Simulation summary

[DFT (PBEsol)] silicon solute at the Σ3[11̄0](111) symmetrical tilt grain boundary in body-centered cubic tungsten, one solute per 0.70 nm² of boundary area (remark: the same calculation in r2SCAN missed its lab check): energy change on moving the solute from a substitutional site in bulk W to the most stable segregation site = -1.40 eV